Simulation summary

Compound & Case & Functional & Remark & Result \\
\hline
normal-density SiO$_2$ continuous random network generated by bond switching & reaction Si-O + H2O → Si-OH + H-O of one molecule with one Si-O bond, attack on the Si of an SiO4 unit at one 1.63 Å bond chosen for a low saddle point, leaving O shared by 2 Si with a bridging angle of 130° & rev-vdW-DF2 on r²SCAN+rVV10 geometries & barely checked against measurements; the glass is a bond-switching model; probably about 0.2 eV too low, to judge by coupled cluster on molecules & transition-state energy relative to the gas-phase molecule and pristine glass 0.44 eV; ΔE‡ relative to the molecule's lowest minimum beside the bond 0.62 eV \\
uncovered (0001) face of ruthenium & Cl atom (bonded to 3 Ru of the surface) of reacted Si(nPr)Cl3 (split into C3H7Cl2Si (on Ru) and Cl (on Ru)), θ = 0.99 nm⁻² & PBEsol ΔSCF on r²SCAN+rVV10 geometries & not checked against measurements; other products may be lower & core-level Cl 2p3/2 binding-energy shift (relative to Cl bonded to Si in gaseous Si(nPr)Cl3, after adding the adsorbate-free surface's work function) -1.94 eV \\